rhombohedral ordered MgS0.25Se0.25Te0.5 in R3m, rhombohedral; DFT-HSE06; calculated Eg (direct): 2.446 eV
1T-platinum diselenide, shear strain of +1.5% between the [11-20] and [0001] directions; optB88-vdW (remark: without LO-TO splitting); highest-frequency Γ mode without LO–TO splitting: 216 cm^-1
cubic Cr1 V3 in Fm-3m, cubic; PET-OMAD-S (machine-learned potential) (remark: without LO-TO splitting); highest-frequency Γ mode without LO–TO splitting: 303 cm^-1
orthorhombic La1 Ni2 O1 P1 in Cmcm, orthorhombic; PET-MAD-S 1.6 (machine-learned potential); lowest Γ-point phonon frequency excluding acoustic modes (imaginary reported as negative): 84.73 cm^-1
tetragonal ordered TlCd0.5Zn0.5F3 in P4/mmm, tetragonal, at 8 gigapascals; B3PW91 (remark: doubtful: the step to a band edge, which was taken from another method's bands, may not hold here); calculated electronic band gap: 5.15 eV
trigonal Al2 In1 N3 in P-3m1, trigonal, ε_[1-100] = +2%, uniaxial; DFT-PBEsol (remark: without LO-TO splitting); highest-frequency Γ mode without LO–TO splitting: 693 cm^-1
orthorhombic Cd1 S3 Sn1 in Pnma, orthorhombic; PET-OMAD-S (machine-learned potential); lowest Γ-point phonon frequency excluding acoustic modes (imaginary reported as negative): -92.37 cm^-1
trigonal ordered PbHg0.5Zn1.5O3 in P3m1, trigonal; DFT-HSE06; volume per atom: 15.6 Å³ per atom
rhombohedral La1 Sb1 Te1 Y1 in R3m, rhombohedral; r2SCAN+SOC; formation energy from the elements: -1.63 eV per atom
hexagonal Cu2 Nb1 in P6/mmm, hexagonal; DFT-PBEsol; volume per atom: 13.3 Å³ per atom
Ti2RhC in P63/mmc, on the lattice of V2RhC; OFR2; near-Fermi-level density of states (DOS, window half-width ≈ 0.2 eV): 0.439 states/eV per atom
monoclinic Ni1 V1 in P21/m, monoclinic, ε_[010] = -0.8%, uniaxial; DFT-HSE06; calculated electronic band gap: 0.00 eV